Calculated properties

- 2H-WSe2 (P63/mmc, No. 194), substitutional Ca impurity at the W site: HSE06 hybrid DFT (remark: this charge state isn't settled) shortest Ca–Se bond length, q = -3 2.68 Å, Ca off-site displacement, q = -3 0.01 Å